Simulation summary

hydroxylated rutile SnO2(110), with 4.7 terminal OH and 4.7 bridging OH per nm², after replacing 9.3 OH per nm² by Cl, 1.29 nm² cell by r²SCAN+rVV10 (remark: sensitive to the slab's thickness) -> number of broken back bonds in the cell 0.0
freestanding MgO thin film with (100) surfaces and 8 cation layers derived from the Fm-3m rocksalt structure, 2×2 cell, with 4 HF taken up on each face per 35 Å² cell by r²SCAN+rVV10 (remark: not checked against measurements; it may have no barrier to the lower form; sensitive to the arrangement of H; only metastable; the k-mesh can miss a band edge) -> electron affinity (from the bulk band edge, face with the higher vacuum level) 2.97 eV, electron affinity (from the bulk band edge, face with the lower vacuum level) 0.60 eV
dissociation of adsorbed ZnF₂ into adsorbed ZnF and F on Ir(111) by RPBE//rev-vdW-DF2 (remark: this method puts whole depositions too far uphill) -> reaction energy (each species adsorbed separately) 0.01 eV
a single Ru adatom on W(110), with half a layer of O in threefold hollows (2×1) by transition-state theory on RPBE with r²SCAN+rVV10's prefactor (remark: the same calculation in r2SCAN+rVV10 missed its lab check on barriers; the search for paths was incomplete; the adatom is metastable, as it's lower once it enters or rearranges the surface) -> rate per path of hopping in the second easiest direction (25 °C) 7.4e-08 s⁻¹, rate per path of hopping in the second easiest direction (100 °C) 0.00064 s⁻¹, rate per path of hopping in the second easiest direction (250 °C) 20 s⁻¹, rate per path of hopping in the second easiest direction (400 °C) 6000 s⁻¹
amorphous InZnO_x (In/Zn = 1/1), O atom (bonded to 4 In at 2.11 to 2.46 Å), defect-free, quenched sample 3 by r²SCAN with semicore states (remark: such values missed their lab check; a learned potential made the glass) -> quadrupole coupling C_Q of ¹⁷O 2.64 MHz
product complex of the gas-phase reaction Hf(CH3O)3Cp + Si(OH)(NH2)3 → Hf(OSi(NH2)3)(CH3O)2Cp + CH3OH, singlet; second reactant: a molecular model of a silanol on nitride; surface modeled: silicon nitride by r²SCAN-D4//ωB97X-D3(BJ) (remark: not checked against measurements) -> enthalpy at 298 K relative to the separated reactants -80.0 kJ/mol
low-density a-InGaZnO₄ (ρ = 4.75 g/cm³), O atom (bonded to 1 In, 1 Ga and 1 Zn; 3.02 Å from the defect) at an O vacancy (charge +2; the missing O was bonded to 1 In and 2 Ga; nearest metals In at 2.5 Å, Ga at 2.6 Å, Ga at 2.8 Å, Zn at 3.3 Å and Zn at 3.3 Å) by DFT (r2SCAN) (remark: not checked against measurements; a learned potential made the glass; without the cell's charged background, about 0.2 eV higher per unit of positive charge; with the core hole its sign may differ) -> initial-state O 1s binding-energy shift (relative to its element's mean in the defect-free film) 0.33 eV, initial-state O 1s binding-energy shift (relative to the same atom without the defect) 0.62 eV
gas-phase reaction [InCl2(NEt2)]2 → 2 InCl2(NEt2) by a collision-limit estimate on ωB97M(2)//PBE0-D3(BJ) (remark: not checked against measurements) -> log10 of an upper bound on the high-pressure rate constant in s⁻¹ (200 °C) -6.7, log10 of an upper bound on the high-pressure rate constant in s⁻¹ (300 °C) -1.8, log10 of an upper bound on the high-pressure rate constant in s⁻¹ (400 °C) 1.7
amorphous Ga-Zn oxide (Ga:Zn = 2:1), O atom (bonded to 1 Ga and 2 Zn at 1.82 to 1.97 Å), defect-free, quenched sample 1 by r²SCAN with semicore states (remark: such values missed their lab check; a learned potential made the glass; the sign means little, as η is near 1) -> quadrupole coupling C_Q of ¹⁷O -3.61 MHz
amorphous HfO₂ film with Ti₃AlC(001) top and bottom electrodes, Al atom (bonded to 1 O at 1.83 Å and 6 Ti at 2.71 to 3.16 Å; in the electrode's outer plane) in a stack by r²SCAN ΔSCF (remark: atoms' shifts narrowly missed their lab check; one small model of the interface; the stack's own moments are left out) -> core-level Al 2p binding energy (from the Fermi level, calibrated to one measured line) 72.67 eV
gas-phase dissociation GeHMe2 → GeMe2 + H by CCSD(T)//ωB97X-D3(BJ) (remark: not checked against measurements; a structure keeps a stray imaginary mode) -> bond dissociation energy at 0 K 2.30 eV
gaseous chlorodimethylgallium (GaMe2Cl), Ga atom (bonded to 2 C and Cl), isolated molecule by HSE06 ΔSCF on r²SCAN+rVV10 geometries (remark: its lab check passed, but lacked some of these elements) -> core-level Ga 2p3/2 binding-energy shift (relative to Ga bonded to 3 C in gaseous GaMe3) 1.09 eV
fluorine-covered α-cristobalite SiO₂(101) at 4.9 F atoms/nm², etch step (*O)SiF3 + H(g) → *OH + SiF3(g) (H• breaking the last Si-O back bond, from the O side; once the site has reacted with 2 HF), 1.63 nm² cell by HSE06-D3(BJ)//r²SCAN+rVV10 with a CCSD(T) cluster correction (remark: not checked against measurements; a better way to the gas may need less) -> desorption energy of the gaseous product 0.47 eV
splitting of Ge(OH)₃-OH at its Ge-O bond by HCl with water as the solvent, 3 further explicit waters, etchant at 1 mol/L, its parts already together, associative path by ωB97M-V/SMD//B3LYP-D4 (remark: this method missed its lab check) -> electronic energy of the reactant complex relative to the separated reactants -50.3 kJ/mol, electronic energy of the first transition state relative to the separated reactants (Ge-Cl forms) -40.8 kJ/mol, electronic energy of the first intermediate relative to the separated reactants (adduct) -45.3 kJ/mol, electronic energy of the second transition state relative to the separated reactants (H transfer) -43.8 kJ/mol, electronic energy of the second intermediate relative to the separated reactants (adduct) -51.9 kJ/mol, electronic energy of the third transition state relative to the separated reactants (Ge-O breaks) -35.5 kJ/mol
Si-terminated bare CoSi₂(111) surface (outermost trilayer Si-Co-Si), O atom (in C5O5W; bonded to C; one of 5 alike) of reacted W(CO)6 (split into C5O5W (on Co and Si) and CO (on Co)), coverage 0.91 per nm² by r²SCAN on r²SCAN+rVV10 geometries (remark: other products may be lower) -> Bader charge of O (ground state) -1.11 e, range of the initial-state O 1s shifts over the like atoms (highest less lowest) 0.33 eV
amorphous AlF3, reaction Al* + 3 F* + 2 SiI4(g) → Al vacancy + AlFI2(g) + 2 SiFI3(g) at a top Al atom (originally bonded to 5 F), 1.39 nm² cell by HSE06-D3(BJ)//r²SCAN+rVV10 (remark: r2SCAN+rVV10 missed its lab check on which materials etch; one site of one small amorphous model) -> overall reaction energy per atom removed 3.59 eV